Q: What does rev-vdW-DF2 give for the band of the O-H stretch of hydrogen-bonded OH bonded to Ge (one mode per cell) at the reacting site after the step Ge-O-H* + HfCl4 → Ge-O-HfCl3* + HCl (earlier: GeCl4 binds at O-H and loses Cl as HCl, then H2O replaces the grafted group's Cl with OH, releasing HCl (three times)) on α-cristobalite SiO2(101) with 4.9 single silanols per nm² (1.6 nm² cell) (remark: such values missed their lab check in r2SCAN+rVV10; the product may have lower forms)?
A: The harmonic wavenumber is 3117 1/cm.